According to r2SCAN+rVV10, Ba3Pb2(BO3)3Cl (C2221) has a ρ of 5.86 g/cm³, a decomposition energy ΔEd (compound minus competing phases) of -12 meV atom⁻¹ and a cohesive energy of 5.91 eV per atom. According to r2SCAN meta-GGA, WCo3 (P-6m2) has a ρ of 12.21 g/cm³, a decomposition energy ΔEd (compound minus competing phases) of 305 meV atom⁻¹, a cohesive energy of 5.23 eV per atom and a DOS at the Fermi level of 0.93 per eV per atom. According to r2SCAN meta-GGA, CdBeS2 (I-42d) has a ρ of 4.04 g/cm³, a decomposition energy ΔEd (compound minus competing phases) of 36 meV atom⁻¹ and a cohesive energy of 3.67 eV per atom. According to r2SCAN meta-GGA, rhombohedral La2NiMnO6 has a ρ of 7.01 g/cm³, a decomposition energy ΔEd (compound minus competing phases) of -44 meV atom⁻¹ and a cohesive energy of 6.12 eV per atom. At the r2SCAN meta-GGA level, Mn5Ge3 (P63/mcm) shows a ρ of 7.30 g/cm³, a decomposition energy ΔEd (compound minus competing phases) of -32 meV atom⁻¹, a cohesive energy of 3.67 eV per atom and a DOS at the Fermi level of 0.41 per eV per atom. According to r2SCAN+U, NiPdTeO6 (P42nm) has a ρ of 6.69 g/cm³ and a decomposition energy ΔEd (compound minus competing phases) of -15 meV atom⁻¹. According to r2SCAN meta-GGA, TaWB (P4/mbm) has a ρ of 16.10 g/cm³, a decomposition energy ΔEd (compound minus competing phases) of 133 meV atom⁻¹, a cohesive energy of 7.85 eV per atom and a DOS at the Fermi level of 0.31 per eV per atom. According to r2SCAN meta-GGA, GdMn3V4O12 (Im-3) has a ρ of 5.84 g/cm³, a decomposition energy ΔEd (compound minus competing phases) of 23 meV atom⁻¹, a cohesive energy of 5.94 eV per atom and a DOS at the Fermi level of 0.41 per eV per atom.